Calculated properties

- orthorhombic HfO₂ (hafnium dioxide) (space group Pca2₁), O-site C adjacent to Hf-site Si, ground-state configuration in each charge state: HSE06 (remark: not checked against measurements) relaxation volume ΔV_rel of the -2 charge state, Fermi energy at the valence band edge 4.3 Å3, relaxation volume of the defect with charge -2, electron chemical potential at the CBM 1.5 Å3, change in formation energy per unit tensile biaxial strain in the (001) plane for charge state -2 with the Fermi level at the valence band maximum -32 meV/%, dE_f/dε (uniaxial stress ∥ [100], tensile ε > 0, q = -2, EF = E_VBM) 57 meV/%
- diamond cubic elemental silicon, B substitutional adjacent to a Zn substitutional, ground-state configuration in each charge state: HSE06 (remark: the spin is unsure) V_rel (q = 0) -7.2 Å3, biaxial strain coefficient of the defect formation energy ((001) plane, tensile positive), lowest value over all orientations, charge state 0 19 meV/%, maximum dE_f/dε over defect orientations for biaxial tensile strain in the (001) plane, charge state 0 74 meV/%, rate of change of the formation energy with uniaxial-stress tensile strain along [110], q = 0, lowest value over orientations -22 meV/%, dE_f/dε for uniaxial stress ∥ [110] (ε > 0 in tension, q = 0, max. over orientations) 40 meV/%
- 4H-carborundum (space group P6₃mc), C on the Si site adjacent to C-site O, ground-state configuration in each charge state: DD-r2SCAN (remark: not checked against measurements) relaxation volume ΔV_rel of the +2 charge state, Fermi energy at the valence band edge -8.7 Å3, relaxation volume of the defect with charge +2, electron chemical potential at the CBM -7.8 Å3, change in formation energy per unit tensile biaxial strain in the (001) plane for charge state +2 with the Fermi level at the valence band maximum 87 meV/%, rate of change of the formation energy with uniaxial-stress tensile strain along [100], q = +2, Fermi energy at the valence band edge, lowest value over orientations -22 meV/%, maximum strain derivative of the defect formation energy over orientations, uniaxial tension along [100], charge state +2, Fermi level at the VBM 148 meV/%
- monoclinic ordered Hf₀.₅Zr₀.₅O₂ (space group Pc), O-site N adjacent to Hf-site Si, ordered alloy, lowest-energy configuration for each charge state: HSE06 (remark: not checked against measurements) relaxation volume ΔV_rel of the +3 charge state, Fermi energy at the valence band edge -1.4 Å3, relaxation volume of the defect with charge +3, electron chemical potential at the CBM 3.8 Å3, change in formation energy per unit tensile biaxial strain in the (001) plane for charge state +3 with the Fermi level at the valence band maximum -54 meV/%, dE_f/dε (uniaxial stress ∥ [100], tensile ε > 0, q = +3, EF = E_VBM) -27 meV/%
- zinc-blende gallium monophosphide (space group F4̄3m), Ga-site Si, ground-state configuration in each charge state: DD-r2SCAN (remark: not checked against measurements) relaxation volume ΔV_rel of the +1 charge state, Fermi energy at the valence band edge -2.8 Å3, relaxation volume of the defect with charge +1, electron chemical potential at the CBM -5.7 Å3, change in formation energy per unit tensile biaxial strain in the (001) plane for charge state +1 with the Fermi level at the valence band maximum 18 meV/%, dE_f/dε (uniaxial stress ∥ [110], tensile ε > 0, q = +1, EF = E_VBM) 9 meV/%
- Au (space group Fm-3m), Ag on Au's site: PBEsol (remark: this method missed its lab check) V_rel -0.5 Å3, slope of the defect formation energy versus biaxial strain in the (111) plane (tensile positive) 3 meV/%, slope of defect formation energy vs. axial tensile strain, uniaxial stress in the [100] direction 0 meV/%
- zinc-blende SiGe (space group F-43m), Se on Si's site, an ordered alloy, in its lowest form at each charge: HSE06 (remark: not checked against measurements) V_rel (q = 0) 9.1 Å3, rate of change of formation energy with (001) in-plane biaxial tensile strain at charge 0 -62 meV/%, ∂E_form/∂ε for [110] uniaxial loading with free lateral relaxation, tensile strain positive, charge 0 -30 meV/%
- monoclinic gallia, Ga-site Li adjacent to O-site N, ground-state configuration in each charge state: HSE06 (remark: not checked against measurements) relaxation volume ΔV_rel of the +2 charge state, Fermi energy at the valence band edge 4.4 Å3, relaxation volume of the defect with charge +2, electron chemical potential at the CBM 19.3 Å3
- wurtzite aluminium nitride (space group P6₃mc), Al-site B adjacent to a missing Al atom, ground-state configuration in each charge state: r²SCAN (remark: not checked against measurements) relaxation volume ΔV_rel of the -1 charge state, Fermi energy at the valence band edge -6.5 Å3, relaxation volume of the defect with charge -1, electron chemical potential at the CBM -13.3 Å3, change in formation energy per unit tensile biaxial strain in the (001) plane for charge state -1 with the Fermi level at the valence band maximum -31 meV/%, rate of change of the formation energy with uniaxial-stress tensile strain along [100], q = -1, Fermi energy at the valence band edge, lowest value over orientations -39 meV/%, maximum strain derivative of the defect formation energy over orientations, uniaxial tension along [100], charge state -1, Fermi level at the VBM 14 meV/%
- m-zirconium oxide, Zr-site Tc, ground-state configuration in each charge state: HSE06 (remark: not checked against measurements) relaxation volume ΔV_rel of the -1 charge state, Fermi energy at the valence band edge -0.1 Å3, relaxation volume of the defect with charge -1, electron chemical potential at the CBM 0.5 Å3
- alpha-titanium (space group P6₃/mmc), Nb substitutional: PBEsol (remark: this method missed its lab check) V_rel 1.3 Å3, slope of the defect formation energy versus biaxial strain in the (001) plane (tensile positive) 7 meV/%, slope of defect formation energy vs. axial tensile strain, uniaxial stress in the [100] direction 2 meV/%
- wurtzite GaN (space group P63mc), Al on Ga's site next to interstitial H, in its lowest form at each charge: DD-r2SCAN (remark: not checked against measurements) relaxation volume ΔV_rel of the +1 charge state, Fermi energy at the valence band edge 4.9 Å3, relaxation volume of the defect with charge +1, electron chemical potential at the CBM 10.9 Å3, change in formation energy per unit tensile biaxial strain in the (001) plane for charge state +1 with the Fermi level at the valence band maximum -86 meV/%, rate of change of the formation energy with uniaxial-stress tensile strain along [100], q = +1, Fermi energy at the valence band edge, lowest value over orientations -30 meV/%, maximum strain derivative of the defect formation energy over orientations, uniaxial tension along [100], charge state +1, Fermi level at the VBM -28 meV/%
- periclase (magnesium monoxide), Mg-site Pt, ground-state configuration in each charge state: DD-r2SCAN (remark: not checked against measurements) relaxation volume ΔV_rel of the +1 charge state, Fermi energy at the valence band edge 5.0 Å3, relaxation volume of the defect with charge +1, electron chemical potential at the CBM 15.3 Å3
- β-trisilicon tetranitride, Si-site C, ground-state configuration in each charge state: HSE06 (remark: not checked against measurements) relaxation volume ΔV_rel of the +1 charge state, Fermi energy at the valence band edge -4.8 Å3, relaxation volume of the defect with charge +1, electron chemical potential at the CBM -2.6 Å3
- cubic gallium monoarsenide, As on the Ga site adjacent to a missing Ga atom, ground-state configuration in each charge state: DD-r2SCAN V_rel (q = 0) -11.7 Å3, biaxial strain coefficient of the defect formation energy ((001) plane, tensile positive), lowest value over all orientations, charge state 0 55 meV/%, maximum dE_f/dε over defect orientations for biaxial tensile strain in the (001) plane, charge state 0 67 meV/%, rate of change of the formation energy with uniaxial-stress tensile strain along [110], q = 0, lowest value over orientations 3 meV/%, dE_f/dε for uniaxial stress ∥ [110] (ε > 0 in tension, q = 0, max. over orientations) 56 meV/%
- hexagonal AlTi₂C (space group P6₃/mmc), bound O–vacancy pair, with the vacancy on the Ti site,, O coordinated by 3 Ti, one Al displaced from its lattice site onto the Ti sublattice: r²SCAN (remark: rough, from a coarse k-mesh) V_rel -2.3 Å3